DFT results

Sc2MnIn (space group P4/mmm, no. 123) by DFT-r2SCAN -> In 5p orbital occupancy per atom 2.6, indium 5p band centre (filled states only, Fermi level at zero) -2.38 eV
K5Te3 (space group I4/m, no. 87) by r²SCAN+rVV10 -> K 3p orbital occupancy per atom 6.0, occupied K 3p band center relative to the valence band maximum -13.85 eV, Te 5s orbital occupancy per atom 1.8, occupied Te 5s band center relative to the valence band maximum -9.28 eV, Te 5p orbital occupancy per atom 5.2, occupied Te 5p band center relative to the valence band maximum -0.82 eV
Ti2Fe2Ni2GaAl (space group P-4m2) by DFT-r2SCAN -> Ga 4s orbital occupancy per atom 1.2, gallium 4s band centre (filled states only, Fermi level at zero) -7.60 eV, Ga 4p orbital occupancy per atom 2.8, gallium 4p band centre (filled states only, Fermi level at zero) -3.49 eV, Al 3p orbital occupancy per atom 2.7, aluminum 3p band centre (filled states only, Fermi level at zero) -3.37 eV
KNaBeCl4 (space group P21/m, no. 11) by r²SCAN+rVV10 -> K 3p orbital occupancy per atom 6.0, occupied K 3p band center relative to the valence band maximum -11.34 eV, Cl 3p orbital occupancy per atom 5.5, occupied Cl 3p band center relative to the valence band maximum -1.35 eV
Zr3TiIn (space group Cmcm) by DFT-r2SCAN -> In 5p orbital occupancy per atom 2.4, indium 5p band centre (filled states only, Fermi level at zero) -2.14 eV
In3AsSe3 (space group Pmn21, no. 31) by r²SCAN+rVV10 -> In 5s orbital occupancy per atom 1.0, occupied In 5s band center relative to the valence band maximum -6.20 eV, In 5p orbital occupancy per atom 1.6, As 4s orbital occupancy per atom 1.5, occupied As 4s band center relative to the valence band maximum -10.90 eV, As 4p orbital occupancy per atom 3.8
SrFeO3 (space group C2/m, no. 12) by r²SCAN+U -> Fe 3d orbital occupancy per atom 5.6, iron 3d band centre (filled states only, Fermi level at zero) -6.20 eV, O 2p orbital occupancy per atom 5.1, oxygen 2p band centre (filled states only, Fermi level at zero) -2.97 eV
La4RuSeS2 (space group P2/m, no. 10) by r²SCAN+rVV10 -> Se 4p orbital occupancy per atom 4.5, selenium 4p band centre (filled states only, Fermi level at zero) -4.17 eV, S 3p orbital occupancy per atom 4.6, sulfur 3p band centre (filled states only, Fermi level at zero) -4.31 eV
NH4PbCl3 (space group R3, no. 146) by DFT-r2SCAN -> N 2p orbital occupancy per atom 4.2, occupied N 2p band center relative to the valence band maximum -8.57 eV, H 1s orbital occupancy per atom 0.4, occupied H 1s band center relative to the valence band maximum -8.57 eV, Pb 6s orbital occupancy per atom 2.0, occupied Pb 6s band center relative to the valence band maximum -6.46 eV
LaPdCuGe2 (space group P4/nmm) by DFT-r2SCAN -> Cu 3d orbital occupancy per atom 9.7, copper 3d band centre (filled states only, Fermi level at zero) -3.22 eV, Ge 4s orbital occupancy per atom 1.4, germanium 4s band centre (filled states only, Fermi level at zero) -8.67 eV, Ge 4p orbital occupancy per atom 2.9, germanium 4p band centre (filled states only, Fermi level at zero) -3.01 eV
Ca2Ni3Zn (space group P63/mmc, no. 194) by DFT-r2SCAN -> Ni 3d orbital occupancy per atom 9.1, nickel 3d band centre (filled states only, Fermi level at zero) -1.52 eV, Zn 3d orbital occupancy per atom 10, zinc 3d band centre (filled states only, Fermi level at zero) -7.37 eV
Mo2SbSe2 (space group P21/m, no. 11) by DFT-r2SCAN -> Se 4p orbital occupancy per atom 4.2, selenium 4p band centre (filled states only, Fermi level at zero) -4.30 eV
CePdIn (space group P-62m, no. 189) by DFT-r2SCAN -> In 5s orbital occupancy per atom 1.1, indium 5s band centre (filled states only, Fermi level at zero) -5.51 eV, In 5p orbital occupancy per atom 2.0, indium 5p band centre (filled states only, Fermi level at zero) -2.07 eV
ZrMoB2 (space group Amm2) by DFT-r2SCAN -> Zr 4d orbital occupancy per atom 3.0, zirconium 4d band centre (filled states only, Fermi level at zero) -3.04 eV, Mo 4d orbital occupancy per atom 5.2, molybdenum 4d band centre (filled states only, Fermi level at zero) -2.93 eV, B 2p orbital occupancy per atom 2.5, boron 2p band centre (filled states only, Fermi level at zero) -4.40 eV
Ba2MnScTe5 (space group Cmc21, no. 36) by r²SCAN+rVV10 -> Te 5s orbital occupancy per atom 1.8, tellurium 5s band centre (filled states only, Fermi level at zero) -10.27 eV, Te 5p orbital occupancy per atom 5.0, tellurium 5p band centre (filled states only, Fermi level at zero) -1.82 eV
hexagonal perovskite Ba5Ta4O15 by DFT-r2SCAN -> Ba 5p orbital occupancy per atom 5.9, occupied Ba 5p band center relative to the valence band maximum -10.20 eV, Ta 5d orbital occupancy per atom 2.5, occupied Ta 5d band center relative to the valence band maximum -3.20 eV, O 2p orbital occupancy per atom 5.1, occupied O 2p band center relative to the valence band maximum -1.90 eV